YFeTl₅ (No. 139) by PBEsol → compression modulus 60 GPa